DFT results

Crystal	Space group	Functional	Result
Al$_{3}$PtNi	P2$_{1}$/m, monoclinic	r²SCAN	theoretical density 7.51 g cm⁻³; energy of cohesion 5.06 eV atom⁻¹; density of states at the Fermi energy 0.197 per eV per atom
AlFeTi	Ama2, orthorhombic	r²SCAN	heat of formation -0.34 eV atom⁻¹